DFT results

MgZn3Se4 (P-43m), Cr on Zn's site, an ordered alloy / DFT (r2SCAN) / local magnetic moment on the Cr atom in charge state 0, within its PAW sphere 3.37 μ_B / local magnetic moment on the Cr atom in charge state -1, within its PAW sphere 3.75 μ_B